Calculated properties

Crystal	Space group	Functional	Calculated band gap E_g [eV]
Ce2Lu2O7	Fd-3m	HSE06	2.86